DFT results

When ordered In0.5Ga0.5BiS (space group #8) (+3.38% shear strain between [001] and [010]) is calculated with r2SCAN+D3(BJ), the mean nearest-neighbour (NN) spacing is 2.541 Å, the shortest bond length from Ga to its first coordination sphere is 2.365 Å and the longest Ga–X distance (X = first-shell neighbor) is 2.694 Å.
We ran r2SCAN+D3(BJ) on Ag2TeBr6 (space group R-3) (on the lattice of Ag2TeCl6) and found that its mean nearest-neighbour (NN) spacing is 2.697 Å and its average distance from the Br site to its 3 nearest neighbors is 2.773 Å.
When Mg3Pd4In2 (space group P-3m1) (on the lattice of Mg3Pd4Al2) is calculated with r²SCAN, the mean nearest-neighbour (NN) spacing is 2.663 Å and the average distance from the In site to its 7 nearest neighbors is 2.702 Å.
When CuI (space group F-43m) (on the lattice of CuAt) is calculated with HSE, the mean nearest-neighbour (NN) spacing is 2.731 Å and the average distance from the I site to its 4 nearest neighbors is 2.731 Å.
When LuNaO2 (space group #194) (+2% uniaxial strain along [1-100], other dimensions held) is calculated with r²SCAN, the mean nearest-neighbour (NN) spacing is 2.309 Å, the shortest bond length from O to its first coordination sphere is 2.240 Å and the longest O–X distance (X = first-shell neighbor) is 2.568 Å.
When GePbSe2 (space group #129) (on the lattice of PbSnSe2) is calculated with r²SCAN, the mean nearest-neighbour (NN) spacing is 2.701 Å and the average distance from the Ge site to its 6 nearest neighbors is 3.023 Å.
We ran r²SCAN on N3Zr4 (space group #166) (on the lattice of Ti4N3) and found that its mean nearest-neighbour (NN) spacing is 2.119 Å and its d_avg (Zr site to first-shell neighbours) is 2.124 Å.
When La2PdZnAs2O2 (space group P-4m2) (+1.6% uniaxial strain along [100], other dimensions held) is calculated with r²SCAN, the mean nearest-neighbour (NN) spacing is 2.460 Å, the shortest bond length from As to its first coordination sphere is 2.535 Å and the longest As–X distance (X = first-shell neighbor) is 2.553 Å.